We ran PBEsol on a (110)-oriented surface of orthorhombic tridymite (silicon dioxide) in #20 (8.7 Å slab) and found that its calculated energy band gap is 5.18 eV. As measured, bulk SiO2 (phase not stated) has a band gap of 9.0 eV (300 K).